First-principles data

formula & space group & method & remark & highest zone-center phonon [cm⁻¹] \\
\hline
ordered Al₀.₄Ga₀.₆P₀.₈Sb₀.₂ & R3m & r²SCAN & without LO-TO splitting & 448 \\